Computed values

clean Rh(111) surface, O atom (in MoO2; bonded to Mo) of the adsorbed product of the step MoO2Cl* → MoO2* + Cl* (earlier: MoO2Cl2 dissociates at its bond to Cl), at a coverage of 1.01/nm² by PBEsol ΔSCF on r2SCAN+rVV10 geometries (remark: its lab check passed, but had no case like this; the product may have lower forms) => core-level O 1s binding energy (from the Fermi level, calibrated to one measured line) 529.16 eV